Calculated properties

gas-phase dissociative ionization e⁻ + Nb(NtBu) → Nb⁺ + NtBu + 2 e⁻
functional: PBE0-D3(BJ)//ωB97X-D3(BJ)
remark: not checked against measurements; an atom's spin-orbit lowering may be too small
thermochemical threshold energy at 0 K: 11.97 eV

AlN(0001), with NH2 on three in four of the top Al atoms and NH3 on the rest, reaction N-H* + MoO2Cl2 → N-MoOCl2(OH)*, 1.00 nm² cell, gas at 10 Pa
functional: transition-state theory on rev-vdW-DF2//r²SCAN+rVV10
remark: this method missed its lab check on sticking probabilities; a higher saddle may lie on the way; includes a surface proton's move; other bonds change too; the polar slab has an unscreened field; with estimated vibrations
log10 of the rate constant of the reaction from the adsorbed state in s⁻¹ (250 °C): 9.9

amorphous indium-zinc oxide (1:1 In:Zn), Zn atom (bonded to 4 O at 1.91 to 2.07 Å) (the lower in coupling of 2 such), defect-free, quenched sample 4
functional: r²SCAN
remark: such values missed their lab check; a learned potential made the glass; the sign means little, as η is near 1
quadrupole coupling C_Q of ⁶⁷Zn: 17.8 MHz
field-gradient asymmetry η: 0.95

Mg₂Ir₅AlB₂ [P4/mbm, No. 127], r2SCAN structure
functional: PBEsol
mean Fermi velocity: 6.86 ×10⁵ m/s

amorphous InGaZnO_x (In/Ga/Zn molar ratio 2/1/2), Zn atom (bonded to 4 O; 3.63 Å from the defect) at an O vacancy (charge +2; the missing O was bonded to 2 In and 1 Zn; nearest metals In at 2.3 Å, In at 2.4 Å, Zn at 2.8 Å, In at 2.8 Å and In at 3.1 Å)
functional: r²SCAN
remark: such values missed their lab check; a learned potential made the glass; the sign means little, as η is near 1
quadrupole coupling C_Q of ⁶⁷Zn: 25.4 MHz
field-gradient asymmetry η: 0.94

amorphous Si3N4 with 4.3 NH2 and 4.3 NH per nm², reaction [C2H3O2]* + RuCpEt(CO)2 → [C2H3O2]Ru(C5H5)Et(CO)* + CO (RuCpEt(CO)2 = dicarbonyl(cyclopentadienyl)(ethyl)ruthenium) at a full inhibitor layer of acetic acid (bound by AcOH + NH2* → C2H3O2* + NH3; 4.3 per nm²), less one molecule per cell,, 1.16 nm² cell, gas at 10 Pa
functional: transition-state theory on optB88-vdW//r²SCAN+rVV10
remark: not checked against measurements; an unconfirmed saddle; its edge-sharing tetrahedra may be unusually reactive; one patch of a glass that a learned potential made; the slab has a lower form; with estimated vibrations
log10 of the rate constant of the reaction from the adsorbed state in s⁻¹ (250 °C): -12.9

Al(C₂H₅)₂I on the γ-TiAl(110) surface terminated by Al
functional: rev-vdW-DF2
remark: some starts fell apart, so it may be short-lived
Al-I bond length within the adsorbate: 2.96 Å

Si-O bond breaking by HF(aq) in SiO₂ modeled as a Si(OSiH₃)₃-OH cluster, 3 further explicit waters, etchant at 1 mol/L, associative path
functional: PBE0-D3(BJ)/SMD//B3LYP-D4
remark: this method missed its lab check
Gibbs energy of the product complex relative to the separated reactants (25 °C): 18.3 kJ/mol

aqueous cleavage of the B-O bond of B(OH)2-OSi(OH)3 (a cluster model of borosilicate glass) by water (helped by NH4⁺), 3 further explicit waters, etchant at 1 mol/L, an alternative to the lowest path found, associative path
functional: LC-ωPBE-D3(BJ)/SMD//B3LYP-D4
remark: this method missed its lab check
Gibbs energy barrier at 25 °C (largest rise from the reactants or any minimum reached first): 66.1 kJ/mol

gas-phase insertion reaction of SiCl₂ with SiH₂I₂ giving SiH₂ISiCl₂I
functional: transition-state theory with Eckart tunneling on ωB97M-V//ωB97X-D3(BJ)
remark: this method missed its lab check on rates; may be far slower at low pressure
log10 of the rate constant in cm³ molecule⁻¹ s⁻¹ (100 °C, high-pressure limit): -21.0
log10 of the rate constant in cm³ molecule⁻¹ s⁻¹ (200 °C, high-pressure limit): -19.7
log10 of the rate constant in cm³ molecule⁻¹ s⁻¹ (300 °C, high-pressure limit): -18.9
log10 of the rate constant in cm³ molecule⁻¹ s⁻¹ (400 °C, high-pressure limit): -18.3

the reaction CH* + O* → OH* + C* on Ir(211)
functional: optB88-vdW//rev-vdW-DF2
remark: not checked against measurements
reaction energy (each species adsorbed separately): 0.36 eV

bare Ru(0001), reaction C6H6N* + H2 → aniline + H* at a full inhibitor layer of aniline (bound by aniline → C6H6N* + ½ H2; 1.9 per nm²), 1.57 nm² cell
functional: r²SCAN+rVV10
H-N distance at the transition state (a bond that the reaction forms): 1.43 Å
H-H distance at the transition state (a bond that the reaction breaks): 1.03 Å
N-Ru distance at the transition state (a bond that the reaction breaks): 2.20 Å
C-Ru distance at the transition state (a bond that the reaction breaks, shortest of 7): 2.15 Å
C-Ru distance at the transition state (a bond that the reaction breaks, longest of 7): 2.69 Å
lower bound on the transition state's imaginary frequency: 1221 cm-1

disilicon dinitride oxide (Si₂N₂O) [Cmc2₁, No. 36], oxygen antisite on the nitrogen site (ON), charge -1, atom: Si with 2 O at 1.70 to 1.71 Å, 2 N at 1.83 to 1.85 Å and 1 Si at 2.49 Å, 1.4 Å from the defect
functional: HSE06 ΔSCF on r²SCAN geometries
remark: such values missed their lab check; the frozen core may make Si's shifts 10 to 20% too large
core-level Si 2p binding-energy shift (relative to the perfect crystal): -1.14 eV

amorphous gallium-zinc oxide (5:1 Ga:Zn), Ga atom (neighbours O at 1.85, 1.89 and 1.91 Å; nearest metal Ga at 3.04 Å; 1.89 Å from the defect) with the most spin in its sphere at an O vacancy (charge +1; the missing O was bonded to 2 Ga and 1 Zn; nearest metals Ga at 1.9 Å, Ga at 2.0 Å, Zn at 2.5 Å, Ga at 3.0 Å and Ga at 3.2 Å)
functional: r²SCAN
remark: not checked against measurements; a learned potential made the glass; this method's Ga and In couplings were 30 to 70% too small in two measured radicals; the isotropic part lacks core polarization; this form is never the stable one in HSE06
isotropic ⁶⁹Ga hyperfine coupling: 1979 MHz
principal ⁶⁹Ga hyperfine value (smallest in size): 1918 MHz
principal ⁶⁹Ga hyperfine value (middle in size): 1925 MHz
principal ⁶⁹Ga hyperfine value (largest in size): 2092 MHz

peroxo defect of charge +2 arising from hole self-trapping in noncrystalline In-Ga oxide (In:Ga molar ratio 1:5), on atoms within a few Å of an O site at the top of the valence band, originally bonded to Ga at 1.77 Å, Ga at 1.81 Å, Fermi level at the conduction band minimum, against the perfect film
functional: r²SCAN
remark: a learned potential made the glass; not checked against measurements, and a related check on crystals missed; one site in one model; the holes would rather be in the valence band
formation energy (charge +2): 3.51 eV

rhombohedral yttrium oxyfluoride [R-3m, No. 166], oxygen-site phosphorus (PO), with the pure elements as reservoirs
functional: HSE06
remark: an unsure finite-size correction; not checked against measurements
formation energy with Fermi level at valence band top (charge +5): -6.58 eV

neutral P atom interacting with a neutral Pb atom in vacuum, lowest electronic state found, the interaction energy over the bare nuclei's repulsion
functional: scalar-relativistic r²SCAN
remark: not checked against measurements; lacks spin-orbit coupling, which matters here
screening function (1.6 Å apart): 0.000877
screening function (1.8 Å apart): 0.000206
screening function (2 Å apart): -0.000135
screening function (2.2 Å apart): -0.000279

(31-41) twin boundary in hcp osmium
functional: RPBE
remark: not checked against measurements
work of separation: 4.94 J/m²

amorphous InGaZnO₄ cooled from the melt at 3 K/ps, In atom (bonded to 5 O at 2.06 to 2.20 Å), defect-free, quenched sample 3
functional: LAK on r²SCAN geometries
remark: such values missed their lab check, which had only other elements; a learned potential made the glass
quadrupole coupling C_Q of ¹¹⁵In: -252 MHz

amorphous InGaZnO_x (In/Ga/Zn molar ratio 1/1/2), O atom (of a hydroxyl; neighbours Zn at 1.93 Å (which has 4 O), Zn at 2.05 Å (5 O), Zn at 2.06 Å (4 O); H at 0.984 Å; 0.98 Å from the defect) at interstitial H (charge +1; as a hydroxyl; nearest metals Zn at 2.3 Å, Zn at 2.6 Å, Zn at 2.6 Å, In at 2.7 Å and In at 2.8 Å)
functional: r²SCAN
remark: such values missed their lab check; a learned potential made the glass
quadrupole coupling C_Q of ¹⁷O: -5.14 MHz
field-gradient asymmetry η: 0.35

the aqueous equilibrium [HfF(OH)3(H2O)2] ⇌ [HfF(OH)4(H2O)]⁻ + H⁺
functional: PBE0-D3(BJ)/SMD//B3LYP-D4 with no outer waters and a literature proton hydration energy
remark: the same calculation in ωB97M-V/SMD missed its lab check; the method's mean absolute error on like measurements is 4.1 log units
pKa at 25 °C: 9.8

neutral Lu atom interacting with a neutral Tl atom in vacuum, lowest electronic state found, spin-unrestricted
functional: scalar-relativistic r²SCAN
net number of unpaired spins (1.6 Å apart): 2
net number of unpaired spins (1.8 Å apart): 2
net number of unpaired spins (2 Å apart): 2
net number of unpaired spins (2.2 Å apart): 2
net number of unpaired spins (2.4 Å apart): 2
net number of unpaired spins (2.6 Å apart): 2

Si (Fd-3m) doped with 0.781 at.% substitutional As (3.9×10²⁰ cm⁻³), periodic array of neutral dopants, at the undoped r2SCAN lattice, no spin-orbit coupling
functional: TASK on r²SCAN geometries
remark: not checked against measurements
Fermi level above the conduction band edge (undoped host with as many electrons in jellium): 0.169 eV

F atom loss from gaseous MoF₂Cl₄ to form MoFCl₄
functional: PBE0-D3(BJ)//ωB97X-D3(BJ)
remark: not checked against measurements
bond dissociation energy at 0 K: 2.81 eV